Computed values

Cs2AgIrCl6 in Fm-3m / r2SCAN+SOC / calculated direct band gap 0.854 eV
InSbSe2(10-10) slab in R-3m, 9.6-Å-thick slab / TASK / calculated direct band gap 0.588 eV
Cs2Po5 in C2/m, (001) surface, 5.3 Å film / HSE06 hybrid DFT / calculated direct band gap 1.101 eV
LiCl2(100) slab in P-1, 7.0-Å-thick slab / HSE06 hybrid DFT / calculated direct band gap 4.513 eV